[HSE06] missing O atom with 2 H atoms added, near the boundary of monoclinic HfO2(001) on amorphous SiO2, 5.9 Å into the monoclinic HfO2 from interface 1 (remark: one site in one model; its depth differs with its charge; this method missed its lab check): transition level above valence band of monoclinic HfO2 (+2/0) = 4.12 eV, transition level above valence band of monoclinic HfO2 (0/-2) = 5.27 eV